DFT results

## TiCrCuS4 [P2/m, no. 10]
r2SCAN meta-GGA results
mean Cu Bader volume: 11.1 Å^3
mean Cr Bader volume: 9.4 Å^3
mean Ti Bader volume: 8.8 Å^3
mean S Bader volume: 22.2 Å^3

## Fe2TbB2 [I4/mmm, no. 139]
r2SCAN meta-GGA results
B_0: 137 GPa

## NiZrSb [Pnma, no. 62]
r2SCAN meta-GGA results
N_4d(E_F) of Zr in states/(eV·Zr atom): 0.81
N_3d(E_F) of Ni in states/(eV·Ni atom): 0.41
N_5s(E_F) of Sb in states/(eV·Sb atom): 0.007
N_5p(E_F) of Sb in states/(eV·Sb atom): 0.092

## Sn2CaRb3Cl9 [P-3m1, no. 164]
r2SCAN+rVV10 results
effective mass of electrons: 0.70 m_0